Computed values

We ran GGA-PBEsol on aluminum substituting for silicon at the Σ5 (210)[001] symmetric tilt grain boundary in fluorite NiSi2 (one impurity atom per 1.30 nm²) (remark: not checked against measurements; the cut leaves faces that lie above the crystal's plain ones) and found that its free-surface minus interface segregation energy per solute atom (Rice-Wang, negative = embrittling), with the most stable site on either fracture surface is 0.29 eV.
We ran transition-state theory on r2SCAN+rVV10 on the reaction O-H* + AlMe2(OiPr) → O-AlMe2* + iPrOH (AlMe2(OiPr) = isopropoxodimethylaluminium) on amorphous SiO2 with 4.1 OH per nm² (1.45 nm² cell, gas at 10 Pa) (remark: not checked against measurements; an upper limit; one patch of a glass that a learned potential made; the slab has a lower form) and found that its k_B T² d ln k_des/dT for the gaseous product at 250 °C is 0.82 eV, its log10 of the prefactor of desorption of the gaseous product in s⁻¹ at 250 °C is 17.0 and its log10 k_des (k_des in s⁻¹) for the gaseous product at 250 °C is 9.1.
We ran transition-state theory on rev-vdW-DF2//r2SCAN+rVV10 on methoxo(methyl)bis(methylcyclopentadienyl)hafnium adsorbed on a full inhibitor layer of 3-hexyne (bound by hexyne → C6H9* + ½ H2; 2.7 per nm²), less one molecule per cell, on clean copper (111) surface (1.48 nm² surface unit cell, gas-phase pressure of 10 Pa) (remark: not checked against measurements; with estimated vibrations) and found that its log10(equilibrium coverage) of the molecularly adsorbed species at 250 °C, as a fraction of sites and with reactions neglected is -7.7.
When Sr-doped ferroelectric ZrO2 (Pca21, 6.25% cation substitution, 3.12% of O sites vacant for charge compensation) with dopants filling adjacent (001) cation planes one after another (at zero stress, Zr30Sr2O62 supercell without domain walls, tensor axes: 1 long axis, 3 along P (P = 0 in fluorite)) is calculated with r2SCAN+rVV10 (remark: not checked against measurements), the C11 is 349 GPa, the C22 is 337 GPa, the C33 is 359 GPa, the C23 is 117 GPa, the C13 is 116 GPa and the C12 is 144 GPa.
We ran r2SCAN-D4//ωB97X-D3(BJ) on dissociative electron ionisation of isolated Al(SH) (products: Al, SH⁺, 2 e⁻) (remark: not checked against measurements) and found that its thermochemical threshold at 0 K is 14.18 eV.
We ran r2SCAN-D4//ωB97X-D3(BJ) on the gas-phase dissociative electron attachment e⁻ + GaMe2(vinyl) → GaMe2⁻ + C2H3 (remark: not checked against measurements) and found that its thermochemical threshold at 0 K is 2.46 eV.
When gaseous C4H2 (name: butadiyne) is calculated with r2SCAN-D4//ωB97X-D3(BJ) (remark: this method's mean absolute error is over its lab check's limit), the vertical IE is 9.89 eV.
When electron-impact ion-pair formation from gas-phase Se(CF3)Cl producing SeCl⁻ and CF3⁺ is calculated with CCSD(T)//ωB97X-D3(BJ) (remark: not checked against measurements), the thermochemical threshold at 0 K is 9.13 eV.
We ran r2SCAN+rVV10 + transition-state theory with a kT/h prefactor on an O dangling bond (backed by one Si) near the interface of SiO2 on the polar faces of 4H-SiC (3.3 Å into the amorphous SiO2 from interface 1, the Si face, (0001), of 4H-SiC against SiO2, total charge 0, reaction: O-H + H′2 → O-H′ + HH′) (remark: one path at one site in one model; the same calculation in HSE06 missed its lab check) and found that its log10 of the ZPE-corrected forward rate constant in s⁻¹ at 125 °C is -27.0, its log10 of the ZPE-corrected forward rate constant in s⁻¹ at 400 °C is -10.5, its log10 k_−1 (k_−1 in s⁻¹, reverse step, ZPE-corrected) at 125 °C is -27.5 and its log10 k_−1 (k_−1 in s⁻¹, reverse step, ZPE-corrected) at 400 °C is -10.8.
We ran r²SCAN on Ru on the Co site at the Σ11 (113)[1-10] symmetric tilt grain boundary in fluorite CoSi2 (optimal segregation site, A = 0.94 nm² per solute atom) and found that its d_min(Ru-Si) at the Ru solute is 2.44 Å, its d_min(Ru-Co) at the Ru solute is 2.78 Å and its Voronoi cell volume of the Ru solute is 13.1 Å^3.
When Si-site Ba in alpha-silicon nitride (P31c, no. 159) (6c Wyckoff site, 4 N neighbors, mean distance 1.74 Å) is calculated with HSE06 (remark: this charge state isn't settled), the Ba–N nearest-neighbour bond length for charge +1 is 2.52 Å, the displacement of Ba from the lattice site in charge state +1 is 2.34 Å, the Ba–N nearest-neighbour bond length for charge 0 is 2.52 Å, the displacement of Ba from the lattice site in charge state 0 is 2.29 Å, the Ba–N nearest-neighbour bond length for charge -2 is 2.48 Å and the displacement of Ba from the lattice site in charge state -2 is 2.32 Å.
When an O atom (bonded to 1 Ga and 3 Zn at 1.97 to 2.11 Å) in amorphous In-Ga-Zn oxide (In:Ga:Zn = 4:2:3) (defect-free, quenched sample 5) is calculated with HSE06 on r2SCAN geometries (remark: such values missed their lab check; a learned potential made the glass), the ¹⁷O quadrupole coupling C_Q (eQV_zz/h) is 4.48 MHz.
When SiMe3(NMe2) adsorbed on hydroxylated α-Al2O3(0001), with 15.3 bridging OH per nm² (coverage 0.73 × 10¹⁴ cm⁻², molecular state) is calculated with r2SCAN+rVV10 (remark: not checked against measurements), the E_ad (negative values indicate attraction to the surface) is -0.82 eV.
When gaseous MePO3H2 (name: methylphosphonic acid) is calculated with binary-encounter-Bethe (BEB) theory on Hartree-Fock orbitals with an ωB97M-V threshold (remark: not checked against measurements), the total electron ionization cross section at 12 eV is 0.0751 Å², the total electron ionization cross section at 15 eV is 0.470 Å², the total electron ionization cross section at 20 eV is 2.11 Å², the total electron ionization cross section at 30 eV is 5.30 Å², the total electron ionization cross section at 50 eV is 8.47 Å² and the total electron ionization cross section at 70 eV is 9.54 Å².
When a Zn atom (bonded to 5 O; 3.37 Å from the defect) at interstitial H (charge +1; as a hydroxyl; nearest metals Zn at 2.4 Å, In at 2.5 Å, In at 2.6 Å, In at 2.7 Å and In at 2.7 Å) in a-InGaZnO (In:Ga:Zn = 4:1:1) is calculated with HSE06 on r2SCAN geometries (remark: such values missed their lab check; a learned potential made the glass), the ⁶⁷Zn quadrupole coupling constant (C_Q) is 41.0 MHz.
We ran RPBE ΔSCF on r2SCAN+rVV10 geometries on a surface Ru atom (bonded to O and 9 Ru, and to C of the adsorbate; 1.0 Å below the adsorbate-free surface's top heavy atom) beside the adsorbed product of the step Ru(EtCp)2 → C14H17Ru* + H* (Ru(EtCp)2 dissociates at a C-H bond of an ethyl's CH3) on Ru(0001)-(2×2) with 0.25 ML of O in hcp sites (coverage 0.99 × 10¹⁴ cm⁻²) (remark: its lab check passed, but had no case like this; the product may have lower forms) and found that its Ru 3d5/2 core-level binding energy relative to E_F (calibrated against one experimental peak) is 280.18 eV and its XPS chemical shift of Ru 3d5/2 from the substrate component is 0.19 eV.
We ran PBEsol on HSE06 geometries on Sc on Hf's site in monoclinic HfO2 (P21/c) (charge 0, spin 1/2, about C1 symmetry) (remark: a lower, rearranged state exists) and found that its total spin-up minus spin-down population of the Hf atoms is -0.04 electrons, its total spin-up minus spin-down population of the O atoms is 1.05 electrons and its total spin-up minus spin-down population of the Sc atoms is -0.01 electrons.
We ran HSE06 on a F interstitial defect in 4H-silicon carbide (most stable geometry for each charge state) (remark: not checked against measurements) and found that its relaxation volume (charge state +1, electron reservoir at the VBM) is 10.0 Å^3, its trace of the relaxation volume tensor for q = +1, E_F at the CBM is 10.4 Å^3, its sensitivity of the defect formation energy to biaxial tensile strain in the (001) plane, charge state +1, electron chemical potential at the VBM is -88 meV/%, its strain derivative of the defect formation energy for uniaxial stress along [100] (tensile strain positive), charge state +1, E_F at the VBM, minimum over defect orientations is -37 meV/% and its upper limit over orientations of the formation energy vs. tensile strain slope, uniaxial stress along [100], charge +1, Fermi energy at the valence band edge is -32 meV/%.
When the reaction Si3H8(g) + H* → SiH3* + Si2H6(g) (exchange with a surface group; the molecule's Si atom gives one of its own H atoms to the leaving group, and takes the surface's) at a surface Si atom on H-terminated Si(001)-(2×1) with one subsurface Ge atom directly below the reaction site (surface supercell of 2.36 nm²) is calculated with r2SCAN+rVV10 (remark: not checked against measurements), the adsorption energy before reaction (negative if bound) is -0.43 eV, the energy of the separated products relative to the separated reactants is -0.23 eV, the reaction energy from separated reactants to adsorbed products, before desorption is -0.52 eV and the E_des of the gaseous product is 0.30 eV.
When an In atom (bonded to 6 O; 2.72 Å from the defect) (the higher in coupling of 2 such) at interstitial H (charge +1; as a hydroxyl; nearest metals In at 2.7 Å, In at 2.7 Å, In at 2.7 Å, In at 2.8 Å and In at 2.9 Å) in glassy In2O3 is calculated with LAK on r2SCAN geometries (remark: such values missed their lab check, which had only other elements; a learned potential made the glass), the indium-115 quadrupolar coupling C_Q is -135 MHz.
When the reaction cyclo[CH(O)CHCHCHCH]* → CHCHCHCHCHO* on Ir(111) is calculated with rev-vdW-DF2 (remark: not checked against measurements), the reaction energy E_rxn, non-interacting separate adsorbates is -0.13 eV.
We ran harmonic transition-state theory on RPBE//rev-vdW-DF2 on the reaction Sc(MeCp)2* → Sc(cyclo[C(CH2)CHCHCHCH])(MeCp)* + H* on Sc/Si-terminated ScSi(010) (axes c < a < b) (remark: the barrier may be too low, as DFT didn't follow the whole path) and found that its log10(k_f/s⁻¹) at 200 °C is 0.8, its log10(k_f/s⁻¹) at 300 °C is 2.9, its log10(k_f/s⁻¹) at 400 °C is 4.4 and its log10(k_rev/s⁻¹) at 300 °C, per site at unit coverages is 3.9.
We ran LAK with a full core hole on r2SCAN geometries on an O atom (neighbours Zn at 1.92 Å (which has 4 O), Zn at 1.95 Å (4 O), In at 2.16 Å (5 O), In at 2.60 Å (5 O)) in amorphous InGaZnO4 (cooled at 270 K/ps) (defect-free, quenched sample 4, rearranged to a lower form, 1 eV broadening, energy scale calibrated to ZnO's measured peak) (remark: not checked against measurements; a learned potential made the glass) and found that its cross section at the 1st of 3 maxima in the O K-edge NEXAFS spectrum is 0.93 Mb, its O K-edge XAS peak cross-section (peak 2 of 3) is 0.81 Mb and its O K-edge XANES intensity at the top of peak 3 of 3 (as a cross section) is 0.43 Mb.
When Ge on Mg's site in MgO (Fm-3m) (neutral, 1e20 defects/cm³) is calculated with HSE06 (partly with r2SCAN force constants) + T-matrix and Boltzmann transport (remark: the same calculation in r2SCAN missed its lab check), the ⟨τ_ph-def⁻¹⟩ at 2 THz (IFC perturbation only) is 0.12 ns⁻¹, the ⟨τ_ph-def⁻¹⟩ at 3 THz (IFC perturbation only) is 0.72 ns⁻¹, the ⟨τ_ph-def⁻¹⟩ at 4 THz (IFC perturbation only) is 3.2 ns⁻¹, the ⟨τ_ph-def⁻¹⟩ at 6 THz (IFC perturbation only) is 89 ns⁻¹, the ⟨τ_ph-def⁻¹⟩ at 8 THz (IFC perturbation only) is 96 ns⁻¹ and the ⟨τ_ph-def⁻¹⟩ at 12 THz (IFC perturbation only) is 130 ns⁻¹.
When an In atom (neighbours O at 2.02, 2.06, 2.08, 2.12 and 2.65 Å; nearest metal Zn at 2.88 Å; 4.08 Å from the defect) at an O vacancy (charge +1; the missing O was bonded to 3 In and 1 Zn; nearest metals Zn at 1.9 Å, In at 2.1 Å, In at 2.6 Å, In at 2.6 Å and In at 3.2 Å) in a-InGaZnO (In:Ga:Zn = 2:1:3) is calculated with r²SCAN (remark: not checked against measurements; a learned potential made the glass; it may ionize in a larger cell; this method's Ga and In couplings were 30 to 70% too small in two measured radicals; the isotropic part lacks core polarization; this form is never the stable one in HSE06), the isotropic ¹¹⁵In HFCC is 44.4 MHz, the ¹¹⁵In A-tensor principal value (smallest by absolute value) is 43.1 MHz, the ¹¹⁵In A-tensor principal value (middle by absolute value) is 43.4 MHz and the strongest principal hyperfine coupling to the indium-115 nucleus is 46.7 MHz.
We ran r²SCAN on an O atom (neighbours Zn at 1.94 Å (which has 4 O), Zn at 1.99 Å (4 O), Zn at 2.02 Å (4 O), Zn at 2.06 Å (5 O); 2.35 Å from the defect) at interstitial H (charge 0; as H on metal; nearest metals Zn at 1.7 Å, Zn at 1.8 Å, Zn at 1.9 Å, Zn at 2.8 Å and Zn at 3.5 Å) in non-crystalline Ga-Zn oxide of metal composition Ga:Zn = 1:2 (remark: a learned potential made the glass; the structure isn't a minimum in HSE06; this form is never the stable one in HSE06) and found that its one-third of the trace of the ¹⁷O hyperfine tensor is -49.2 MHz, its principal ¹⁷O hyperfine coupling constant of smallest magnitude is -25.0 MHz, its oxygen-17 principal hyperfine parameter A of intermediate magnitude is -25.3 MHz and its principal value of A(¹⁷O) with the largest magnitude is -97.3 MHz.
When the gas-phase reaction Ga(OEt)3 + HF → GaF(OEt)2 + EtOH is calculated with CCSD(T)//PBE0-D3(BJ) (remark: not checked against measurements), the enthalpy change of the reaction at 298 K is -16.8 kJ mol⁻¹.
We ran r²SCAN on substitutional N at the O site in a-InGaZnO with In:Ga:Zn = 2:3:1 (O site with bonds of 1.86 Å to Ga, 2.05 Å to Zn, and 2.10 and 2.30 Å to In before substitution) (remark: a learned potential made the glass; not checked against measurements, and a related check on crystals missed; a single hole may be bound too weakly; one site in one model) and found that its trap depth E_c − E_t (0/+) is 0.30 eV, its trap depth E_c − E_t (-/0) is 0.92 eV, its trap level E_t − E_v (0/+) is 1.05 eV and its trap level E_t − E_v (-/0) is 0.43 eV.
We ran HSE06 on O on N's site in wurtzite AlN (P63mc) (charge 0, spin 1/2, about Cs symmetry, nucleus: O with 4 Al at 1.85 to 2.03 Å, part of the defect, 2.03 Å from the atom with the most spin) (remark: this charge is never the stable one) and found that its p contribution to the site's PAW-sphere spin magnetisation is 0.043 electrons.
We ran r2SCAN+rVV10//rev-vdW-DF2 on MoO2Br2 on H/Mo(321) at an H precoverage of 10.8 atoms/nm² (A = 1.11 nm²) (remark: the same calculation in rev-vdW-DF2 missed its lab check on clean surfaces; it may split as it lands; a ligand has nearly left the adsorbed molecule; an adsorbed state may be short-lived) and found that its coverage-induced change in adsorption energy from the clean surface (positive if weaker) is 1.54 eV.
We ran r2SCAN on r2SCAN+rVV10 geometries on a Ti atom (in C6H15O3Ti; bonded to 3 O, and to 2 O of the surface) of the adsorbed product of the step O-Ti(OiPr)3* + H2O → O-Ti(OH)(OiPr)2* + iPrOH (earlier: Ti(OiPr)4 binds at O-H and loses OiPr as iPrOH) on hydroxylated anatase TiO2(001), with 4.7 terminal OH per nm² (coverage 0.78 per nm²) (remark: the real surface's full reconstruction is left out; the product may have lower forms) and found that its Bader charge on Ti in the ground state is 2.27 e, its final-state Bader charge of Ti, including the core-hole charge is 2.06 e and its Bader electrons gained by the adsorbate upon core-hole creation (overestimates the charge transfer) is 0.52.
When gaseous AlMe(hfac) (name: (hexafluoroacetylacetonato)(methyl)aluminium) is calculated with r2SCAN-D4//ωB97X-D3(BJ) (remark: not checked against measurements; a ground state's spin is unsure), the adiabatic electron affinity is 1.36 eV and the VDE (anion) is 1.73 eV.